First-principles data

Crystal, Symmetry, Method, Result
monoclinic MoNbO6Sr2, No. 14, r2SCAN meta-GGA, volume 13.0 Å³/atom
tetragonal Nb4Ni4P4Ta, No. 87, PBEsol+DMFT at 600 K with a fixed double counting, "magnetic ions' share of the states at the poorer edge of the gap by DMFT, taken as 0 if there is no gap or a wide band sets it 0.00 %"